{"formula": "orthorhombic Fr2SnBi2", "sg": "Ibam", "xc": "G0W0 with spin-orbit coupling", "theoretical band gap [eV]": 0.55}
{"formula": "tetragonal Zr2TiTe", "sg": "I-4", "xc": "DFT-r2SCAN", "density [g/cm³]": 6.88, "energy above competing phases [meV/atom]": 81, "cohesive energy [eV/atom]": 5.06, "states at Fermi level [per eV per atom]": 0.75}
{"formula": "CsNbI6", "sg": "F-43m", "xc": "r2SCAN+rVV10", "theoretical least direct gap [eV]": 0.71}
{"formula": "tetragonal Li3HgSe", "sg": "P4/nmm", "xc": "r2SCAN+rVV10", "density [g/cm³]": 5.48, "energy above competing phases [meV/atom]": 88, "cohesive energy [eV/atom]": 2.58, "states at Fermi level [per eV per atom]": 0.17}
{"formula": "orthorhombic SbSeI", "sg": "Pnma", "xc": "PBE+D3", "magnetic moment [μB per atom]": 0.00}
{"formula": "half-Heusler TiIrSb", "sg": "F-43m", "xc": "DFT-r2SCAN", "electronic permittivity": 16.12}
{"formula": "AgICl4", "sg": "Ibam", "case": "element: I", "xc": "r2SCAN+D4 with spin-orbit coupling", "field gradient Vzz at I [10²¹ V/m²]": -174.85, "asymmetry η of the gradient at I": 0.02, "quadrupole coupling of ¹²⁷I [MHz]": 2908.7, "frequency of ¹²⁷I's highest NQR line [MHz]": 872.6}
{"formula": "orthorhombic RbTlPb2F6", "sg": "Amm2", "xc": "DFT-r2SCAN", "density [g/cm³]": 6.57, "energy above competing phases [meV/atom]": 30, "cohesive energy [eV/atom]": 3.84}